Compound; Case; Theory; Remark; Result
IrO(chd) adsorbed on Ir(211); chd: 1,3-cyclohexadiene; optB88-vdW//rev-vdW-DF2; the same calculation in rev-vdW-DF2 missed its lab check; E_form using solid Ir and CH₄, H₂O and H₂ gases as references 4.49 eV
a-InZnO (In:Zn = 2:1); "O atom (bonded to 2 In and 2 Zn; 2.43 Å from the defect) at interstitial H (charge +1; as a hydroxyl; nearest metals Zn at 2.4 Å, Zn at 2.5 Å, In at 2.6 Å, In at 2.7 Å and In at 2.9 Å)"; HSE06 on r2SCAN geometries; "such values missed their lab check; a learned potential made the glass"; C_Q(¹⁷O) 3.99 MHz
gas-phase reaction WO3 → WO2 + O; -; PBE0-D3(BJ); not checked against measurements; "BDE_298 583.5 kJ mol⁻¹; entropy of reaction, ΔS_rxn (T = 298 K, P = 1 bar) 145 J/(mol K)"
Gd/F co-substituted polar orthorhombic ZrO₂, Gd at 3.12% of the cation sublattice and F at 1.56% of the anion sublattice; σ = 0, Zr₃₁GdO₆₃F SQS (one configuration), homogeneous P reversal through P4_2/nmc; HSE06 on r2SCAN+rVV10 geometries; not checked against measurements; polarization switching barrier 39.4 meV per formula unit
bare W(110); "reaction PhPO3H2 → C6H6O3P* + H* (by C-H scission; PhPO3H2 = phenylphosphonic acid), 1.13 nm² cell, gas at 10 Pa"; transition-state theory on r2SCAN+rVV10; "this method missed its lab check on sticking probabilities; assumes that the H is carried off; with estimated vibrations"; "log10(net TOF / s⁻¹) at 150 °C, without competing reactions 2.6; log10(net TOF / s⁻¹) at 250 °C, without competing reactions 4.1; log10(net TOF / s⁻¹) at 350 °C, without competing reactions 4.2; log10(net TOF / s⁻¹) at 450 °C, without competing reactions 4.2"
one Sn atom on suspended single-layer h-BN with a double vacancy; adsorbed state, 70-atom supercell of the sheet; r2SCAN+rVV10; -; "highest occupied eigenvalue aligned to the electrostatic vacuum potential on the atom's side -5.56 eV; lowest unoccupied level relative to vacuum on the atom side -2.52 eV"
polar orthorhombic (Pca21) Hf0.5Zr0.5O2 with Al on 6.25% of the cation sites and compensating vacancies on 1.56% of the O sites; clamped to the polar phase's (111) plane at 0% biaxial strain, in its own lowest orientation, one quasi-random Hf15Zr15Al2O63 cell; r2SCAN+rVV10; -; "ECN of Al 5.0; mean bond length of aluminum atoms 1.898 angstrom; ECN of Hf 6.6; mean bond length of hafnium atoms 2.126 angstrom; ECN of Zr 6.5; mean bond length of zirconium atoms 2.134 angstrom"
GaN(10-10), with one NH2 on each top Ga and one H on each top N; "surface Ga atom (bonded to 4 N; 1.7 Å below the surface's top heavy atom; one of 6 alike)"; r2SCAN+rVV10; -; "smallest bond length d(Ga–N) 1.89 angstrom; distance from Ga to its farthest bonded N neighbor 1.96 angstrom"